Computed values

- SrAl2Se4 [Cccm], holes: HSE06 + SOC S (900 K, doping 1e+18 cm⁻³) 734 μV/K, S (900 K, doping 1e+19 cm⁻³) 535 μV/K, S (900 K, doping 1e+20 cm⁻³) 338 μV/K, S (900 K, doping 1e+21 cm⁻³) 146 μV/K
- AgIn3P2Se2 [P-4m2, no. 115], holes: HSE06 + SOC S (900 K, doping 1e+18 cm⁻³) 630 μV/K, S (900 K, doping 1e+19 cm⁻³) 508 μV/K, S (900 K, doping 1e+20 cm⁻³) 315 μV/K, S (900 K, doping 1e+21 cm⁻³) 142 μV/K
- CaLa2PdO6 [P2_1/c, no. 14], conduction electrons: HSE06 + SOC S (900 K, doping 1e+18 cm⁻³) -824 μV/K, S (900 K, doping 1e+19 cm⁻³) -626 μV/K, S (900 K, doping 1e+20 cm⁻³) -428 μV/K, S (900 K, doping 1e+21 cm⁻³) -232 μV/K
- MgIn2SnO6 [R3, no. 146], holes: HSE06 + SOC S (900 K, doping 1e+18 cm⁻³) 864 μV/K, S (900 K, doping 1e+19 cm⁻³) 666 μV/K, S (900 K, doping 1e+20 cm⁻³) 467 μV/K, S (900 K, doping 1e+21 cm⁻³) 270 μV/K
- PbSe [P6_3mc, no. 186], conduction electrons: HSE06 + SOC S (900 K, doping 1e+18 cm⁻³) -44 μV/K, S (900 K, doping 1e+19 cm⁻³) -101 μV/K, S (900 K, doping 1e+20 cm⁻³) -191 μV/K, S (900 K, doping 1e+21 cm⁻³) -77 μV/K
- forsterite (Mg2SiO4) [Pnma], holes: r2SCAN + SOC S (900 K, doping 1e+18 cm⁻³) 757 μV/K, S (900 K, doping 1e+19 cm⁻³) 559 μV/K, S (900 K, doping 1e+20 cm⁻³) 361 μV/K, S (900 K, doping 1e+21 cm⁻³) 170 μV/K
- α-RbN3, holes: r2SCAN + SOC S (900 K, doping 1e+18 cm⁻³) 814 μV/K, S (900 K, doping 1e+19 cm⁻³) 616 μV/K, S (900 K, doping 1e+20 cm⁻³) 418 μV/K, S (900 K, doping 1e+21 cm⁻³) 225 μV/K
- tetragonal Ruddlesden-Popper Sr3Hf2O7, conduction electrons: HSE06 + SOC S (900 K, doping 1e+18 cm⁻³) -588 μV/K, S (900 K, doping 1e+19 cm⁻³) -390 μV/K, S (900 K, doping 1e+20 cm⁻³) -198 μV/K, S (900 K, doping 1e+21 cm⁻³) -91 μV/K